Simulation summary

Crystal	Symmetry	System	Functional	ΔEf [eV]
Ge₂PbC₃	P3m1, #156	neutral lead antisite on the germanium site (PbGe) (site 2 of 2), supercell size: 24 atoms, reference: pure elements	r²SCAN	1.7